Calculated properties

- hexagonal MnPtGa, Te in dilute solid solution: r2SCAN meta-GGA (remark: it replaces Ga) E_sol at the solubility limit 2.18 eV, volume change 11.5 Å³ per solute atom
- gallium(III) nitride, lithium at the gallium position adjacent to beryllium at the gallium position: HSE06 hybrid DFT (remark: the host may rearrange around Be_Ga–Li_Ga(+1); shallow levels aren't counted) highest stable q 1 e